Computed values

NaSr2TeO6 (space group No. 14) by r2SCAN => net spin moment (with spin-orbit coupling) 1.00 μB per formula unit
Ba5Bi2P (space group No. 15) by r2SCAN+rVV10 => net spin moment (with spin-orbit coupling) 0.97 μB per formula unit
Ba3Np2N6 (space group No. 139) by r2SCAN => net spin moment (with spin-orbit coupling) 0.31 μB per formula unit
La5Al2Sb (space group I4/mcm) by r2SCAN => net spin moment (with spin-orbit coupling) 0.93 μB per formula unit